Calculated properties

Tl3Mg2UTe6 in C2/m by r2SCAN+rVV10 → per-atom electron population of the occupied Te(5s) states 1.7, occupied Te 5s band centre relative to the VBM -10.40 eV, per-atom electron population of the occupied Te(5p) states 4.6, occupied Te 5p band centre relative to the VBM -1.86 eV